Calculated properties

| Formula | Space group | Functional | Result |
|---|---|---|---|
| Rh-Ir compound RhIr | C2/m, no. 12 | r2SCAN | mean Bader charge on rhodium atoms 0.08 e; mean Bader charge on iridium atoms -0.08 e |
| lanthanum scandium sulfide La₄ScS₇ | Cm, no. 8 | r2SCAN+rVV10 | cell volume per atom 24.9 Å³/atom |
| CaLa2MoO6 | P21/c | r2SCAN+U | absolute value of eQV_zz/h at the lanthanum nucleus 64.4 MHz; La NQR frequency ν_NQR (highest line) 13.7 MHz; electric field gradient Vzz at Mo -14.0 ×10²¹ V/m²; EFG asymmetry parameter η at the Mo site 0.12; absolute value of eQV_zz/h at the molybdenum nucleus 7.46 MHz; Mo NQR frequency ν_NQR (highest line) 2.23 MHz |
| FrClO₄ | P4₂/nmc, no. 137 | r2SCAN | ΔE_hull 21 meV/atom; calculated density 4.17 g/cm³; E_form (SOC) -0.719 eV atom⁻¹ |